First-principles data

C11b-WSi$_2$ (103)[010] STGB with interstitial H, most energetically favourable interstice, solute density of one atom per 1.00 nm² by r²SCAN (remark: not checked against measurements) => ΔE$_{seg}$ (bulk interstitial reference in WSi$_2$, negative = segregation favored) -0.13 eV